Compound  Space group  Theory  Result  measured
ScMg  Fd-3m  r2SCAN  density 2.44 g/cm³; energy above competing phases 132 meV/atom; cohesive energy 2.78 eV/atom; states at Fermi level 0.98 per eV per atom  -
InNbTi2  Fm-3m  PBEsol  density 7.23 g/cm³; states at Fermi level 0.85 per eV per atom  -
Pb3O5C  P2_1/m  r²SCAN+rVV10  density 7.84 g/cm³; cohesive energy 4.89 eV/atom  -
LiPtGaAl  F-43m  PBEsol  density 8.97 g/cm³; states at Fermi level 0.24 per eV per atom  -
Au2Rh2Ac3  Cmmm  r2SCAN  density 11.65 g/cm³; energy above competing phases 72 meV/atom; cohesive energy 4.79 eV/atom; states at Fermi level 0.64 per eV per atom  -
wurtz-stannite GaCd2AgSe4  -  r²SCAN+rVV10  density 5.64 g/cm³; energy above competing phases 2 meV/atom; cohesive energy 3.08 eV/atom  GaCd2AgSe4 (orthorhombic wurtzite superstructure): density 5.763 g/cm³ (calculated from lattice parameters)
BaF2  P-62m  r2SCAN  density 5.47 g/cm³; energy above competing phases 24 meV/atom; cohesive energy 5.42 eV/atom  BaF2 (Fm-3m): density 4.89 g/cm³ (printed as specific gravity), cohesive energy 5.31 eV per atom (heats of formation)
vacancy-ordered double perovskite HfCs2Cl6  -  r²SCAN+rVV10  density 4.00 g/cm³; energy above competing phases -76 meV/atom; cohesive energy 4.20 eV/atom  density 3.9 g/cm³ (single crystal)